Computed values

r²SCAN gives BaCaCu4Si4 (Cmmm) (on the lattice of BaCaAu4Si4) a mean distance to the nearest neighbour of 2.682 Å and a mean distance from the Cu site to its 4 nearest neighbours of 2.558 Å. r²SCAN gives Al2InN3 (Imm2, No. 44) (+1% biaxial strain in the (010) plane, other dimensions held) a mean distance to the nearest neighbour of 1.936 Å, a shortest distance from In to its first shell of neighbours of 2.149 Å and a longest distance from In to its first shell of neighbours of 2.184 Å. HSE gives GaYOSe2 (P4/nmm, No. 129) (on the lattice of YInOSe2) a mean distance to the nearest neighbour of 2.374 Å and a mean distance from the Ga site to its 6 nearest neighbours of 2.704 Å. r²SCAN gives SnMgPSb (I212121, No. 24) (on the lattice of MgSnPAs) a mean distance to the nearest neighbour of 2.524 Å and a mean distance from the Sb site to its 4 nearest neighbours of 2.701 Å.